Q: What does HSE06 give for hexagonal KO2Y in P63/mmc, #194?
A: The computed Eg^dir is 5.714 eV.

Task: estimate the HSE06 result for monoclinic As2InRbZn in C2/m, #12.
Answer: computed Eg^dir 1.034 eV

Task: estimate the HSE06 result for the monoclinic Au2K2Te4Th (100) surface in C2/m, #12 (8.1 Å thick film).
Answer: computed Eg^dir 1.081 eV

Q: What does HSE06 give for the monoclinic BrF2HgRb (010) surface in P21/m, #11 (7.3 Å thick film)?
A: The computed Eg^dir is 3.985 eV.

Task: estimate the r2SCAN result for the (100) surface of PbSe2 in I4/mcm (6.4 Å film) (remark: doubtful: the gap is so narrow that the bands may be crossed or inverted).
Answer: computed Eg^dir 0.321 eV

Task: estimate the HSE06 result for the monoclinic In2O7Ti2 (110) surface in C2/m, #12 (15.6 Å thick film).
Answer: computed Eg^dir 4.595 eV

Task: estimate the HSE03+SOC result for the orthorhombic AuCsTe (001) surface in Pmma, #51 (7.3 Å thick film).
Answer: computed Eg^dir 1.681 eV

Q: What does HISS give for tetragonal Ba2ClInO3 in P4/nmm, #129?
A: The computed Eg^dir is 4.977 eV.

Q: What does HSE06 give for a (11-20) film of LiBr (about 8 Å thick, with Cl for the outermost Br)?
A: The computed Eg^dir is 6.435 eV.

Q: What does HSE12s give for an isolated sheet of trigonal HfSTe in P3m1, #156 (2L)?
A: The computed Eg^dir is 1.193 eV.

Task: estimate the HSE06 result for tetragonal Ba2F6Mg in I4/mmm, #139.
Answer: computed Eg^dir 9.109 eV

Q: What does HISS+SOC give for monoclinic B2Ba2MgS6 in C2/m, #12?
A: The computed Eg^dir is 3.272 eV.

Q: What does vdW-DF-cx give for the orthorhombic F3Tl (010) surface in Pnma, #62 (7.1 Å thick film)?
A: The computed Eg^dir is 2.098 eV.

Q: What does HSE12 give for SrIn2I4 in C2/m?
A: The computed Eg^dir is 3.486 eV.

Q: What does HSE06 give for the tetragonal AlIn4P4Sb (100) surface in I-4m2, #119 (4.2 Å thick film)?
A: The computed Eg^dir is 1.543 eV.

Task: estimate the HSE06 result for the tetragonal InN3ScY (100) surface in P4/nmm, #129 (9.9 Å thick film).
Answer: computed Eg^dir 1.519 eV